monoclinic C8H12CdN10O2 in Cc, monoclinic was studied in r2SCAN+rVV10, where its enthalpy of formation equals -0.17 eV per atom. orthorhombic Pd1 Se3 U1 in Pnma, orthorhombic was studied in HSE06, where its computed energy band gap equals 0.52 eV. Within r2SCAN, trigonal Cr1 K1 Na1 O4 in P3m1, trigonal is found to have a shortest Cr–O bond length of 1.62 Å, a shortest Na–O bond length of 2.27 Å and a shortest K–O bond length of 2.55 Å. monoclinic Au1 S1 Te2 Y4 in P2/m, monoclinic was studied in r2SCAN+rVV10, where its average volume per atom equals 26.3 Å^3/atom.